Simulation summary

Within PBEsol, at 300 K with vibrations, lithium nitrate (R-3c) is found to have a vibrationally corrected PBEsol equilibrium volume at 300 K of 10.01 Å3/atom.
CaCu5-type Fe<sub>5</sub>Th was studied in GGA-PBE, where its crystallographic density D<sub>x</sub> equals 9.48 g/cc, its formation energy ΔE<sub>cp</sub> relative to the most competing phases equals -7 meV per atom, its cohesive energy of the solid equals 5.19 eV atom⁻¹ and its density of states at the Fermi level equals 1.14 per eV per atom.